r2SCAN predicts that Fe2 Ni5 (space group C2/c, #15) has a mass density of 8.79 g cm⁻³, an energy relative to competing phases of 74 meV per atom, a cohesive energy of the solid of 4.71 eV/atom and a N(E_F) of 0.88 per eV per atom.
r2SCAN predicts that Ag1 In1 K1 (space group Cmcm, #63) has a mass density of 4.85 g cm⁻³, an energy relative to competing phases of 40 meV per atom, a cohesive energy of the solid of 2.16 eV/atom and a N(E_F) of 0.31 per eV per atom.
Experimentally, Y2Si2O7 (P21/c) has a density of 4.04 g/cm³ (γ, theoretical density). r2SCAN gives gamma-Y2Si2O7 (space group P21/c) a mass density of 4.05 g cm⁻³, an energy relative to competing phases of -22 meV per atom and a cohesive energy of the solid of 6.91 eV/atom.
PBEsol gives C2 Hf2 Ta1 (space group C2/c, #15) a mass density of 13.34 g cm⁻³, an energy relative to competing phases of 60 meV per atom and a N(E_F) of 0.35 per eV per atom.
r2SCAN gives Be1 Mg1 Te2 (space group I-42d, #122) a mass density of 4.31 g cm⁻³, an energy relative to competing phases of 38 meV per atom and a cohesive energy of the solid of 3.24 eV/atom.
r2SCAN+rVV10 gives Au3 Zr2 (space group P4/nmm, #129) a mass density of 13.53 g cm⁻³, a cohesive energy of the solid of 5.31 eV/atom and a N(E_F) of 0.41 per eV per atom.
r2SCAN+rVV10 gives Mg2 S3 Zn1 (space group Cc, #9) a mass density of 2.72 g cm⁻³, an energy relative to competing phases of 48 meV per atom and a cohesive energy of the solid of 3.82 eV/atom.
r2SCAN+rVV10 predicts that Ba2 Bi3 (space group Immm, #71) has a mass density of 7.78 g cm⁻³, an energy relative to competing phases of -14 meV per atom, a cohesive energy of the solid of 3.37 eV/atom and a N(E_F) of 0.45 per eV per atom.
r2SCAN+rVV10 predicts that Be1 Mg1 Se2 (space group I-42d, #122) has a mass density of 3.76 g cm⁻³, an energy relative to competing phases of 53 meV per atom and a cohesive energy of the solid of 3.93 eV/atom.
PBEsol gives Pd5InAs (space group P4/mmm) a mass density of 10.83 g cm⁻³, an energy relative to competing phases of -37 meV per atom and a N(E_F) of 0.14 per eV per atom.
r2SCAN+U gives Ba1 O10 V4 (space group P-1, #2) a mass density of 4.12 g cm⁻³ and an energy relative to competing phases of 16 meV per atom.
Measurements on Ca3Ga3TaSi2O14 (P321) find a density of 4.63 g/cm³ (langasite type, single crystal, 298 K). r2SCAN gives catangasite (Ca3Ga3TaSi2O14) a mass density of 4.63 g cm⁻³, an energy relative to competing phases of 5 meV per atom and a cohesive energy of the solid of 6.00 eV/atom.
r2SCAN gives cubic CdO2 (space group Pa-3) a mass density of 6.39 g cm⁻³ and a cohesive energy of the solid of 2.92 eV/atom.
r2SCAN predicts that Hf7 N8 (space group Fm-3m, #225) has a mass density of 12.40 g cm⁻³, an energy relative to competing phases of 19 meV per atom, a cohesive energy of the solid of 7.41 eV/atom and a N(E_F) of 0.22 per eV per atom.
r2SCAN+U+rVV10 gives clinopyroxene CaMnGe2O6 a mass density of 4.56 g cm⁻³ and an energy relative to competing phases of -3 meV per atom.
HSE06 gives Ba17 Cd1 Cr12 S36 (space group P1, #1) a mass density of 4.48 g cm⁻³ and an energy relative to competing phases of 57 meV per atom.
r2SCAN+rVV10 gives AlTe (space group P-3m1) a mass density of 4.08 g cm⁻³, an energy relative to competing phases of 6 meV per atom and a cohesive energy of the solid of 3.56 eV/atom.
r2SCAN+rVV10 predicts that Bi2 Pb5 Te8 (space group P-3m1, #164) has a mass density of 7.96 g cm⁻³, an energy relative to competing phases of 4 meV per atom and a cohesive energy of the solid of 3.12 eV/atom.
r2SCAN+rVV10 gives orthorhombic BiSbSe3 (space group Pnma) a mass density of 6.73 g cm⁻³, an energy relative to competing phases of 5 meV per atom and a cohesive energy of the solid of 3.05 eV/atom.
r2SCAN gives Cu4 Mn1 Te4 (space group C2/m, #12) a mass density of 6.74 g cm⁻³, an energy relative to competing phases of 48 meV per atom, a cohesive energy of the solid of 3.25 eV/atom and a N(E_F) of 0.43 per eV per atom.
HSE06 gives Be15 Ge16 Mg1 P32 (space group P-4, #81) a mass density of 3.40 g cm⁻³ and an energy relative to competing phases of 11 meV per atom.
r2SCAN gives Ag13 Zn2 (space group P-1, #2) a mass density of 9.86 g cm⁻³, an energy relative to competing phases of 48 meV per atom, a cohesive energy of the solid of 2.65 eV/atom and a N(E_F) of 0.28 per eV per atom.
r2SCAN predicts that Ba1 P2 Pd4 (space group P42/mnm, #136) has a mass density of 8.36 g cm⁻³, an energy relative to competing phases of 70 meV per atom, a cohesive energy of the solid of 4.31 eV/atom and a N(E_F) of 0.48 per eV per atom.
In the lab, In2 Te1 (phase not stated) shows a density of 6.47 g/cm³. r2SCAN+rVV10 predicts that In2 Te1 (space group P-3m1, #164) has a mass density of 5.72 g cm⁻³, an energy relative to competing phases of 80 meV per atom, a cohesive energy of the solid of 2.80 eV/atom and a N(E_F) of 0.21 per eV per atom.